Simulation summary

Within DFT (r2SCAN), Zr3C2 (P4/mbm) (on the lattice of Zr3B2) is found to have a density of states within about 0.2 eV of the Fermi level of 0.692 states/eV per atom.

Al3Ru2 (I4/mmm) was studied in hybrid DFT (HSE06), where its density of states within about 0.2 eV of the Fermi level equals 0.183 states/eV per atom.

CoCuNiZr (Pmmm) (fixed TiCoNiCu cell) was studied in DFT (LDA), where its density of states within about 0.2 eV of the Fermi level equals 0.187 states/eV per atom, its mean Fermi velocity equals 4.232 10⁵ m/s and its largest spin moment on one atom equals 0.000 μB.

AsC4Hf5 (Immm) was studied in hybrid DFT (HSE06), where its density of states within about 0.2 eV of the Fermi level equals 0.131 states/eV per atom.

Within hybrid DFT (HSE06), HfNi3Si4 (Pm) (-4.5% biaxial strain in the (010) plane, other dimensions held) is found to have a density of states within about 0.2 eV of the Fermi level of 0.261 states/eV per atom.

Within PBEsol+SOC, ReCoIn (I4mm) is found to have a density of states within about 0.2 eV of the Fermi level of 0.955 states/eV per atom, a largest spin moment on one atom of 0.311 μB and a largest orbital moment on one atom, in size of 0.022 μB.

Within vdW-DF-cx, YGe3 (Cmcm) (at 2 GPa) is found to have a density of states within about 0.2 eV of the Fermi level of 0.307 states/eV per atom.

Within r2SCAN+D3(BJ), GaSe (I4/mmm) is found to have a density of states within about 0.2 eV of the Fermi level of 0.096 states/eV per atom.

Within DFT (PBEsol), Al2NiSc (Cmcm) (under uniaxial strain of +3.6% in the [100] direction) is found to have a density of states within about 0.2 eV of the Fermi level of 0.480 states/eV per atom, an energy relative to the unstrained cell of 8.530 meV/atom and a uniaxial stress, positive in tension of 4.924 GPa.

MgSSnTe (Amm2) was studied in hybrid DFT (HSE06), where its density of states within about 0.2 eV of the Fermi level equals 0.012 states/eV per atom.

Within optB88-vdW, CuNiSn (Imma) (external pressure of 4.5 GPa) is found to have a density of states within about 0.2 eV of the Fermi level of 0.570 states/eV per atom.

Experimentally, NpN (Fm-3m) has an ordered moment of 1.4 μB (for Np). NpN (Fm-3m) was studied in DFT (r2SCAN), where its density of states within about 0.2 eV of the Fermi level equals 0.760 states/eV per atom, its mean Fermi velocity equals 2.662 10⁵ m/s, its spin polarisation near the Fermi level equals 54.56 % and its largest spin moment on one atom equals 3.569 μB.